Calculated properties

* SrGdO(BO3) in Pnma: r2SCAN meta-GGA distance to the convex hull 0.0 meV atom⁻¹, E_coh 6.64 eV atom⁻¹, D_calc 5.40 g cm⁻³
* SrNi2Zn2 in Fddd: r2SCAN meta-GGA reflectivity at 450 nm 54 %, reflectivity at 550 nm 57 %, reflectivity at 633 nm 58 %, reflectivity at 650 nm 59 %
* LiSr2Pt4Ge3 in P-4m2: r2SCAN meta-GGA imaginary part of the interband dielectric function at 0.5 eV 69, imaginary part of the interband dielectric function at 0.75 eV 37, imaginary part of the interband dielectric function at 1 eV 32, imaginary part of the interband dielectric function at 1.25 eV 19, imaginary part of the interband dielectric function at 1.5 eV 20, imaginary part of the interband dielectric function at 2 eV 9.4
* Ti3BiN in Cmcm: r2SCAN meta-GGA imaginary part of the interband dielectric function at 3 eV 15, imaginary part of the interband dielectric function at 5 eV 9.5
* La3Mg2Pt2AuIn in Amm2: r2SCAN meta-GGA size of the In NMR quadrupolar coupling CQ 55.5 MHz, highest-frequency In NQR line 8.74 MHz
* Ca3PdGa2 in Pnma: r2SCAN meta-GGA ⟨V_Bader⟩(Ca) 16.3 Å^3, ⟨V_Bader⟩(Pd) 30.5 Å^3, ⟨V_Bader⟩(Ga) 38.3 Å^3
* Zr2PtAl3 in P6_3/mmc: r2SCAN meta-GGA ħω_p 2.88 eV, r.m.s. Fermi speed 3.10 ×10⁵ m/s, ρ0λ product 20.7 ×10⁻¹⁶ Ω m², lowest plasma frequency ωp 1.89 eV, highest plasma frequency ωp in any direction 4.21 eV, electrical resistivity times electron mean free path (ρ·λ) for transport along the best axis 10.8 ×10⁻¹⁶ Ω m²
* ThTeS in Pnma: HSE06 hybrid DFT computed VBM–CBM gap 0.71 eV